Computed values

1. AlMoReO6 in P42nm: r²SCAN shear elastic modulus 138 GPa, Young's modulus E 354 GPa
2. RbYTe2 in No. 194: r²SCAN bulk modulus K 30 GPa
3. Cs4Rb4Po in I4/m: r²SCAN mean atomic volume 90.9 Å³ per atom
4. In16O17 in No. 119: r²SCAN calculated density 6.07 g/cm³, formation energy with respect to competing phases 54 meV atom⁻¹, cohesive energy 4.17 eV atom⁻¹
5. Aurivillius-phase Bi2W2O9 in No. 60: r²SCAN shear elastic modulus 52 GPa, Young's modulus E 125 GPa
6. PdPt2S3 in No. 131, temperature: 300: r²SCAN maximum directional lattice thermal conductivity at 300 K from the Boltzmann transport equation with r2SCAN 49.60 W/mK, κL (avg., isotopically pure, 300 K, r2SCAN-BTE) 44.25 W/mK, Γ_4ph/Γ_total of heat-carrying phonons at 300 K (r2SCAN, BTE) 8.0 %, mean free path above which phonons carry half of the heat at 300 K (Boltzmann transport, r²SCAN) 137.3 nm, κph,a (300 K, r2SCAN BTE) 49.60 W/mK, κ_lat,b (300 K, BTE, r2SCAN) 49.60 W/mK
7. Ga3Mo4Se10S in P3: r2SCAN+rVV10 calculated density 5.87 g/cm³, formation energy with respect to competing phases 8 meV atom⁻¹, cohesive energy 4.25 eV atom⁻¹
8. BaHg5(10-11) surface in No. 191: PBEsol (remark: perhaps lowered by a distortion) surface energy γ 0.43 J m-2
9. VRuP in No. 216: r²SCAN shear elastic modulus 72 GPa, Young's modulus E 194 GPa
10. Mg8Ni3Mn2O13 in No. 1, temperature: 300: Boltzmann equation in the hybrid HSE06 mean relative phonon linewidth at 300 K (BTE, HSE06) 1.40 %
11. PrNiIn4 in Cmcm: r²SCAN (remark: 4f moments left out) total magnetic moment per atom 0.00 μB/atom
12. CaPt5 in No. 191: r²SCAN total magnetic moment per atom 0.00 μB/atom
13. wurtzite zinc sulfide in No. 186: r²SCAN calculated density 4.13 g/cm³, formation energy with respect to competing phases -597 meV atom⁻¹, cohesive energy 3.19 eV atom⁻¹ [experiment: density 4.09 g/cm³ (wurtzite 2H, X-ray density); ZnS (phase not stated): cohesive energy 3.18 eV per atom (bulk 3D crystal)]
14. CsK2P in No. 225: r2SCAN+rVV10 calculated density 3.09 g/cm³, formation energy with respect to competing phases 1 meV atom⁻¹, cohesive energy 1.90 eV atom⁻¹
15. ordered Zr0.2Ti0.8C in No. 166: r²SCAN fully quasi-harmonic mean linear thermal expansivity at T = 300 K computed with r2SCAN 6.6 ppm/°C, percentage of the positive CTE contribution offset by negative-Grüneisen modes at 300 K (r2SCAN) 0.00 %
16. BaTiTa3Nb4O14 in No. 26: r²SCAN mean atomic volume 12.3 Å³ per atom